First-principles data

| Compound | Space group | Theory | Atomic volume [A^3/atom] |
|---|---|---|---|
| (NH4)8Sn(TeBr6)3Br6 | Pm-3m | HSE06+D3 | 17.2 |
| RbPtAs | Cmcm | r2SCAN | 24.2 |